First-principles data

crystal & system & functional & remark & binding energy of the Pt 4f7/2 photoemission line (zero at the Fermi level, calibrated using one measured line) [eV] & binding energy offset of the platinum 4f7/2 photoemission peak from the substrate's own peak [eV] \\
\hline
Pt(111) (clean surface) & surface Pt atom (bonded to 9 Pt, and to O of the adsorbate; 0.1 Å above the adsorbate-free surface's top heavy atom) beside intact adsorbed MoO2Cl2, coverage 0.94 per nm² & PBEsol ΔSCF on r2SCAN+rVV10 geometries & its lab check passed, but had no case like this; partly dissociated, with a bond stretched by over 18% & 71.18 & 0.12 \\